Calculated properties

Q: What does rev-vdW-DF2//r2SCAN+rVV10 give for the etch step (*O)3SiF + CF3(g) → (*O)2SiF(CF3) + *O• (CF3• breaking the Si-O back bond, from the Si side) on F/α-cristobalite SiO2(101) at a coverage of 4.9 nm⁻² (computational cell spanning 1.63 nm² in the surface plane) (remark: r2SCAN+rVV10 missed its lab check on barriers; a lower path may exist; semilocal DFT tends to lower or remove radicals' barriers)?
A: The energy barrier from the adsorbed reactants to the transition state is 2.30 eV, the transition-state energy minus the sum of the isolated reactant energies is 2.15 eV, the back-reaction barrier is 0.03 eV and the overall forward barrier (maximum energy rise between any two states in reaction order) is 2.30 eV.